Simulation summary

Formula  Space group  Method  ρ_calc [g/cm^3]  Atomisation energy per atom [eV per atom]  lab value
ilmenite-type MgGeO3  R-3  r²SCAN  4.96  5.16  density = 4.97 g/cm³ (ilmenite)